Computed values

Within PBE0-D3(BJ), the gas-phase reaction Sn(tBu)(NMe2)3 + H2O → Sn(NMe2)3(OH) + isobutane (remark: not checked against measurements) is found to have a reaction enthalpy change, ΔH_rxn (298 K) of -45.9 kJ mol⁻¹ and a molar reaction entropy Δ_rS_m at 298 K and 1 bar of 38 J/(mol K). Within CCSD(T)//ωB97X-D3(BJ), the gas-phase dissociative electron attachment e⁻ + BCl2(NH3) → BCl(NH3) + Cl⁻ (remark: not checked against measurements) is found to have a thermochemical threshold Eth(0 K) of 0.68 eV. Within ωB97M-V/SMD//B3LYP-D4 with no outer waters, aqueous [Mn(C2H2N3)(H2O)5]⁺ (octahedral, sextet, ligand bound by 1 ring N; ligand, in any protonation state: 1,2,4-triazole) is found to have an intrinsic atomic orbital partial charge on manganese of 1.45 e, an intrinsic atomic orbital charge on the 1,2,4-triazole ligand of -0.76 e, an average IAO charge per water ligand of 0.06 e, a charge of the most positive hydrogen atom in the intrinsic atomic orbital basis of 0.434 e and an atomic spin population of manganese of 4.80. Within optB88-vdW//rev-vdW-DF2, CH2C(CH2)CH2O_ads → TMM_ads + O_ads on the (10-15) face of Ru (tmm: trimethylenemethane) (remark: the same calculation in rev-vdW-DF2 missed its lab check) is found to have an activation energy from the adsorbed reactant of 0.75 eV. The reaction Ru(tmm)(CO)3 → Ru(tmm)(CO)2* + CO* (Ru(tmm)(CO)3 = tricarbonyl(trimethylenemethane)ruthenium) at a full inhibitor layer of ethanethiol (bound by EtSH → C2H5S* + ½ H2; 6.1 per nm²) on bare Cu(111) (1.48 nm² cell, gas at 10 Pa) was studied in transition-state theory on r2SCAN+rVV10 (remark: not checked against measurements; a surface atom is drawn up, over an unknown barrier; no saddle was found; the product can fall back, so it assumes a further step that takes 1 s; the products lie above the transition state; with estimated vibrations), where its log10(r_net / s⁻¹) per site at 150 °C, competing reactions neglected equals -30.2, its log10(r_net / s⁻¹) per site at 250 °C, competing reactions neglected equals -27.0 and its log10(r_net / s⁻¹) per site at 350 °C, competing reactions neglected equals -24.7. An In atom (with a share of the trapped electrons; neighbours O at 2.13 and 2.27 Å; H at 2.34 Å; nearest metal Zn at 2.58 Å; 2.34 Å from the defect) at an O vacancy holding one H (charge -1; as H on metal; the missing O was bonded to 2 In and 2 Zn; nearest metals Zn at 1.7 Å, Zn at 1.9 Å, In at 2.7 Å, In at 2.7 Å and Ga at 3.2 Å) in amorphous InGaZnO4 quenched at 270 K/ps was studied in r2SCAN (remark: not checked against measurements; a learned potential made the glass; metals trap two of the electrons, and in HSE06 such forms are almost never as stable as charge +1; includes a lasting rearrangement of the glass; without the cell's charged background, about 0.2 eV higher per unit of positive charge; with the core hole its sign may differ), where its initial-state In 1s binding energy relative to the average for indium in the defect-free film equals 0.73 eV and its initial-state In 1s core-level shift (CLS) from the same atom's binding energy in the pristine structure equals 0.78 eV. dissociative electron attachment to gas-phase CoS producing Co⁻ and S was studied in ωB97M-V//ωB97X-D3(BJ) (remark: not checked against measurements), where its thermochemical threshold Eth(0 K) equals 2.64 eV. Within r2SCAN+rVV10, Sc+Nb co-substituted ZrO2 with the tetragonal P42/nmc structure (cation-site fractions: 3.12% Sc, 3.12% Nb) (cell and ions relaxed to zero stress, single Zr30ScNbO64 SQS cell) (remark: not checked against measurements) is found to have an average ion-clamped dielectric constant ε∞ of 5.13. Within B2GP-PLYP-D3(BJ)//ωB97X-D3(BJ), the gas-phase ion-pair formation e⁻ + HfCp2Cl → HfCp2⁺ + Cl⁻ + e⁻ (remark: not checked against measurements) is found to have a thermochemical threshold Eth(0 K) of 7.28 eV. Within PBEsol, W(110) under 1.5% of biaxial compression is found to have a WF of 4.96 eV. electron-impact cracking of TiF2(NH2) gas to TiF(NH2)⁺ + F + 2e⁻ was studied in PBE0-D3(BJ)//ωB97X-D3(BJ) (remark: not checked against measurements), where its thermochemical threshold Eth(0 K) equals 13.38 eV. Within transition-state theory on r2SCAN+rVV10, the reaction O-H* + CoCp2 → O-Co(C5H5)* + CpH (CoCp2 = bis(cyclopentadienyl)cobalt) at a full inhibitor layer of bis(dimethylamino)dimethylsilane (bound by SiMe2(NMe2)2 + H* → SiC4H12N* + C2H7N; 2.1 per nm²) on amorphous SiO2 with 4.1×10¹⁴ OH/cm² (1.45 nm² surface unit cell, gas-phase pressure of 10 Pa) (remark: not checked against measurements; one patch of a glass that a learned potential made; the slab has a lower form; with estimated vibrations) is found to have a base-10 logarithm of the product desorption rate constant in s⁻¹ at 250 °C of 12.7 and a log10 of the reaction probability per impingement at T = 250 °C of -23.0. The reaction Al-O + H2O → Al-OH + H-O of one molecule with one Al-O bond in non-crystalline HfAl2O5 (on average for 3 bonds taken as representative) was studied in rev-vdW-DF2 on r2SCAN+rVV10 geometries (remark: the same calculation in r2SCAN+rVV10 missed its lab check on reaction energies; a learned potential made the glass; the search is unsure in glasses with a metal; many such bonds gave no path; at some sites the attacked bond doesn't fully break; at some sites it includes a lasting rearrangement of the glass), where its E(product) − E(empty glass) − E(free molecule) equals 0.55 eV. gaseous BCl2(Me-amd) (name: dichloro(N,N'-dimethylacetamidinato)borane) was studied in ωB97M-V without VV10//ωB97X-D3(BJ), where its dipole moment μ equals 6.51 D. Within rev-vdW-DF2 on r2SCAN+rVV10 geometries, one H2 molecule in Si40O70 model of amorphous SiOₓ with x = 1.75 (min.-energy site, 1 cell, d(center–nearest atom) = 3.08 Å in pristine glass, min. contact d(H···O) = 2.73 Å) (remark: not checked against measurements; the glass is a bond-switching model) is found to have an energy of solution from the gas phase (negative if energetically favourable) of -0.14 eV. Within r2SCAN+rVV10, the reaction O-H* + Hf(NMe2)4 → O-Hf(NMe2)3* + HNMe2 (Hf(NMe2)4 = tetrakis(dimethylamido)hafnium) at a full inhibitor layer of trimethoxy(propyl)silane (bound by Si(nPr)(OMe)3 + H* → SiC5H13O2* + CH4O; 2.3 per nm²), less one molecule per cell, on hydroxylated monoclinic ZrO2(-111), with 4.5 bridging OH per nm² (1.33 nm² cell) is found to have a reacting H···N separation at the transition state of 1.42 angstrom, a reacting Hf···O separation at the transition state of 2.28 angstrom, a reacting O···H separation at the transition state of 1.12 angstrom and a reacting Hf···N separation at the transition state of 2.29 angstrom. Within PBEsol (partly with r2SCAN force constants) + T-matrix and Boltzmann transport, a Ti interstitial in 3C-SiC (q = +4, defect density 1×10²⁰ cm⁻³, without phonon-carrier scattering) (remark: the same calculation in r2SCAN missed its lab check on dopants that give free carriers; the defect's scattering is probably a little low; may not be converged in the phonon mesh; from a small supercell, whose images affect the defect strongly) is found to have a lattice thermal conductivity (LTC) at T = 200 K of 317 W m-1 K-1, a lattice thermal conductivity (LTC) at T = 400 K of 160 W m-1 K-1 and a lattice thermal conductivity (LTC) at T = 600 K of 112 W m-1 K-1. adsorbed Al(CH3)3 on Mo(111) was studied in r2SCAN+rVV10//rev-vdW-DF2 (remark: the same calculation in rev-vdW-DF2 missed its lab check on binding energies; some starts fell apart, so it may be short-lived), where its Gibbs adsorption energy within the harmonic approximation at 200 °C and 10 Pa equals -2.14 eV, its Gibbs adsorption energy within the harmonic approximation at 300 °C and 10 Pa equals -1.83 eV and its Gibbs adsorption energy within the harmonic approximation at 400 °C and 10 Pa equals -1.53 eV. Within transition-state theory on optB88-vdW//r2SCAN+rVV10, the reaction Zr(NMe2)4 → C8H23N4Zr* + H* (by C-H scission, on the surface's metal atoms; Zr(NMe2)4 = tetrakis(dimethylamido)zirconium) on pristine (100) surface of TiN (1.16 nm² surface unit cell, gas-phase pressure of 10 Pa) (remark: r2SCAN+rVV10 missed its lab check on sticking probabilities; assumes that the H is carried off; crowded by its periodic images) is found to have a log10(r_net / s⁻¹) per site at 150 °C, competing reactions neglected of 2.6, a log10(r_net / s⁻¹) per site at 250 °C, competing reactions neglected of 4.0, a log10(r_net / s⁻¹) per site at 350 °C, competing reactions neglected of 4.1 and a log10(r_net / s⁻¹) per site at 450 °C, competing reactions neglected of 4.1. Within r2SCAN, an O atom (bonded to 4 In; 3.24 Å from the defect) at an O vacancy holding two H (charge 0; as two H on metals; the missing O was bonded to 2 In, 1 Ga and 1 Zn; nearest metals In at 2.1 Å, In at 2.1 Å, Ga at 2.3 Å, Zn at 2.8 Å and Ga at 3.3 Å) in amorphous mixed oxide of indium, gallium and zinc in the atomic proportions 3:1:2 (remark: such values missed their lab check; a learned potential made the glass; includes a lasting rearrangement of the glass) is found to have a ¹⁷O QCC (C_Q) of 1.21 MHz and an electric-field-gradient (EFG) asymmetry η of 0.45. the gas-phase reaction AlCl2F → AlCl2 + F was studied in a collision-limit estimate on PBE0-D3(BJ) with Lindemann falloff (remark: not checked against measurements), where its log10(k_max / s⁻¹) at 300 °C in 100 Pa N2, with k_max an upper bound on the rate constant equals -41.4. the gas-phase ion-pair formation e⁻ + TiCl3(NHMe) → TiCl2(NHMe)⁺ + Cl⁻ + e⁻ was studied in B2GP-PLYP-D3(BJ)//ωB97X-D3(BJ) (remark: not checked against measurements), where its thermochemical threshold Eth(0 K) equals 8.32 eV. An O atom (bonded to 3 Ga; to 4 Ga without the defect; 3.44 Å from the defect) at an O vacancy (charge 0; the missing O was bonded to 3 Ga; nearest metals Ga at 1.5 Å, Ga at 1.6 Å, Ga at 2.2 Å, Ga at 3.4 Å and Ga at 3.5 Å) in amorphous Ga2O3 (a-Ga2O3) was studied in HSE06 on r2SCAN geometries (remark: such values missed their lab check; a learned potential made the glass; the sign means little, as η is near 1), where its ¹⁷O QCC (C_Q) equals 4.21 MHz. a shorted metal-insulator-metal capacitor with CoAl(110) electrodes and a wurtzite GaN(0001) dielectric (tFE = 8 cation layers, CoAl (CsCl type) strained to match the FE, single domain, abrupt metal/FE interfaces) was studied in r2SCAN+rVV10 (remark: not checked against measurements; sensitive to spin), where its D (mid-film) equals 138.3 μC cm⁻². cyclo[C(CHCH3)CCCHCH]* ⟶ cyclo[C(CHCH2)CCCHCH]* + H* on NiSi2(111) with Si termination was studied in harmonic transition-state theory on rev-vdW-DF2 (remark: this method missed its lab check on barriers), where its 200 °C forward rate constant, log10(k/s⁻¹) equals 3.2, its 300 °C forward rate constant, log10(k/s⁻¹) equals 5.1, its 400 °C forward rate constant, log10(k/s⁻¹) equals 6.4 and its log10 of the reverse rate constant in s⁻¹ at 300 °C, per site at unit coverages equals 6.9. A Zn atom (with a share of the trapped electrons; neighbours O at 2.04, 2.04 and 2.07 Å; nearest metal Zn at 2.43 Å; 3.61 Å from the defect) at interstitial H (charge -1; as a hydroxyl; nearest metals Zn at 2.3 Å, Zn at 2.4 Å, Zn at 2.5 Å, In at 2.5 Å and Zn at 2.7 Å) in amorphous mixed oxide of indium, gallium and zinc in the atomic proportions 2:1:3 was studied in HSE06 on r2SCAN geometries (remark: such values missed their lab check; a learned potential made the glass; it may ionize in a larger cell; metals trap two of the electrons, and in HSE06 such forms are almost never as stable as charge +1; includes a lasting rearrangement of the glass), where its C_Q(⁶⁷Zn) equals -9.7 MHz and its electric-field-gradient (EFG) asymmetry η equals 0.55. Within LDA on r2SCAN+rVV10 geometries, a free-standing (101) film of 8 cation layers cut from polar orthorhombic (Pca21) HfO2 (polar axis c, 1×2 cell, with 1 × (OH⁻ added on the positive face and H⁺ added on the negative face) per 73 Å² cell) (remark: not checked against measurements; sensitive to the arrangement of H) is found to have a vacuum level of the positively polarized surface relative to the negatively polarized surface of -0.87 eV. cyclo[C(CHCH3)CHCHCHCH]* → cyclo[C(CHCH2)CHCHCHCH]* + H* on Al/Ir-terminated IrAl(110) was studied in harmonic transition-state theory on RPBE//rev-vdW-DF2, where its 200 °C forward rate constant, log10(k/s⁻¹) equals 4.6, its 300 °C forward rate constant, log10(k/s⁻¹) equals 5.9, its 400 °C forward rate constant, log10(k/s⁻¹) equals 6.8, its log10 of the reverse rate constant in s⁻¹ at 300 °C, per site at unit coverages equals 4.2 and its log10 of the reactive sticking coefficient at 300 °C equals -5.8. An O atom (bonded to 2 Ga and 1 Zn at 1.80 to 1.96 Å) in amorphous mixed oxide of indium, gallium and zinc in the atomic proportions 1:1:2 (defect-free, melt-quenched sample 5) was studied in LAK on r2SCAN geometries (remark: such values missed their lab check; a learned potential made the glass), where its ¹⁷O QCC (C_Q) equals 5.53 MHz. adsorbed CH3C(CH2)N on Si-terminated Mo3Si(110) was studied in rev-vdW-DF2, where its internal C-N bond length of the adsorbate equals 1.39 angstrom. Within r2SCAN on HSE06 geometries, a Pt interstitial in β-Si3N4 in P63/m, no. 176 (charge -1, spin 1/2, about C3h symmetry, nucleus: N with 3 Si at 1.74 to 1.77 Å, 2.55 Å from the atom with the most spin, mean of 3 alike) (remark: this charge is never the stable one) is found to have a ¹⁴N quadrupole coupling constant e²qQ/h of -1.59 MHz and a Voronoi atomic spin population ρ of 0.084 electrons. Within PBE0-D3(BJ)//ωB97X-D3(BJ), the gas-phase dissociation Se(vinyl)Cl → Se(vinyl) + Cl (remark: not checked against measurements) is found to have a dissociation energy at 0 K of 2.57 eV.